Calculated properties

hexagonal Nb4InAlC2 (space group P-6m2, hexagonal)
functional: DFT-r2SCAN
ρph(300 K) in the ab plane: 17.75 uOhm cm
c-axis electron-phonon resistivity at 300 K: 78.33 uOhm cm
electron-phonon coupling constant λ: 0.406
mean free path le of conduction electrons at 300 K: 6.397 nm

trigonal CaScCu2Ga2 (space group P-3m1, trigonal)
functional: DFT-r2SCAN
ρph(300 K) in the ab plane: 15.67 uOhm cm
c-axis electron-phonon resistivity at 300 K: 22.64 uOhm cm
electron-phonon coupling constant λ: 0.282
mean free path le of conduction electrons at 300 K: 9.800 nm